Calculations on Ce-doped tetragonal Hf₀.₅Zr₀.₅O₂ (P42/nmc) with 6.25% of the cation sites substituted (-2% biaxial strain relative to the polar phase's (111) plane, lowest-energy orientation for this phase, one Hf₁₅Zr₁₅Ce₂O₆₄ SQS cell) with DFT (PBEsol) (remark: the same calculation in r2SCAN+rVV10 missed its lab check; the tetragonal cell is distorted, and is tetragonal only on average) yield an average low-frequency dielectric constant at constant strain of 26.9, a static relative permittivity perpendicular to the film plane, strain held fixed, 4-fold axis inclined about 55° to the normal of 24.6, a lowest principal static κ at fixed strain of 18.1, a middle principal static relative permittivity at fixed strain of 29.2 and a largest principal static ε_r at constant strain of 33.3.

With r2SCAN+rVV10, we obtain for MoCl5 adsorbed on a full inhibitor layer of bis(dimethylamino)dimethylsilane (bound by SiMe2(NMe2)2 → SiC6H17N2* + ½ H2; 2.0 per nm²), less one molecule per cell, on bare Mo(110) (1.54 nm² cell) (remark: the inhibitors move aside, over an unknown barrier) a minimum interatomic distance between Cl of the adsorbed molecule and Mo of the substrate surface of 2.52 Å, a smallest adsorbate–substrate Mo–Mo separation of 2.57 Å, a vertical distance of the precursor's Mo above the undisturbed layer's highest heavy atom of -2.6 Å and a Bader net charge of the adsorbate of -2.18 e.